Computed values

r2SCAN gives RbRhS2 (P-3m1) a calculated band gap of 1.36 eV.
PBEsol predicts that Ti4PtLi (P4/mmm) (-2.4% biaxial strain in the (110) plane, other dimensions held) has a calculated band gap of 0.00 eV.
r2SCAN gives BaRu2P2 (I4/mmm) a calculated band gap of 0.00 eV.
HSE06 gives VTaP2 (Imm2) a calculated band gap of 0.00 eV.
PBEsol gives K3AlP2 (Ibam) (ε_biax = +1.6% in the (001) plane) a calculated band gap of 0.80 eV.
In the lab, unstrained NaSn0.5Mn0.5S2 (alloy, trigonal, R-3m) shows a band gap of 0.7 eV. HSE06 gives Na2MnSnS4 (I-4) (ε_biax = +3% in the (001) plane) a calculated band gap of 2.91 eV.
DD-r2SCANH predicts that YGa3N4 (Pmm2) (with the lattice vectors of InGa3N4) has a calculated band gap of 3.19 eV.
PBEsol predicts that ScHfIrAg (F-43m) (on the lattice of ScHfIrRh) has a calculated band gap of 0.00 eV.
HSE06 gives Na2PbI4 (Cmmm) (ε_biax = +1.2% in the (001) plane) a calculated band gap of 3.68 eV.
HISS predicts that YPdP (P63/mmc) (+2% biaxial strain in the (0001) plane) has a calculated band gap of 0.00 eV.
r2SCAN predicts that TiBC (P6_3/mmc) (with the lattice vectors of ScBC) has a calculated band gap of 0.00 eV.
HSE06 predicts that InSnSb (P6_3mc) (+2.4% uniaxial deformation along [0001], cell otherwise fixed) has a calculated band gap of 0.00 eV.
HSE06 gives Cs2MgPbS4 (I-42m) a calculated band gap of 2.58 eV.
DD-r2SCANH predicts that ZnN6 (P2_1/c) (uniaxially strained by -1.5% along [010]) has a calculated band gap of 6.61 eV.
mTASK predicts that Sr2NF (R-3m) (with the lattice vectors of Ba2NF) has a calculated band gap of 3.92 eV.
HSEsol predicts that SiSn3O8 (C2/m) has a calculated band gap of 3.09 eV.
HISS gives PtPdSe4 (C2/m) (+1.5% biaxial strain in the (100) plane) a calculated band gap of 0.00 eV.
Experimentally, unstrained AgGaSe2 (chalcopyrite, I-42d) has a band gap of 1.8 eV (298 K). HSE06 predicts that AgGaSe2 (P-4m2) (with the lattice vectors of AgAlSe2) has a calculated band gap of 0.97 eV.
HSE06 gives AgCu2Sn2 (P-6m2) (on the lattice of PdCu2Sn2) a calculated band gap of 0.00 eV.
HSE06 predicts that Al3InS6 (Cm) has a calculated band gap of 3.41 eV.
In experiments on unstrained Sc2Se3 (Fddd), the band gap is 2.13 eV. r2SCAN gives Sc2Se3 (Immm) (uniaxially strained by -0.5% along [010]) a calculated band gap of 1.00 eV.
r2SCANh gives Hg2Mg3ZnS4Se2 (Pm) a calculated band gap of 1.49 eV.
PBEsol predicts that Pb2SnSTe2 (P3m1) (ε_biax = -1.6% in the (0001) plane) has a calculated band gap of 0.00 eV.
MS2 gives Y2NO (R-3m) a calculated band gap of 0.00 eV.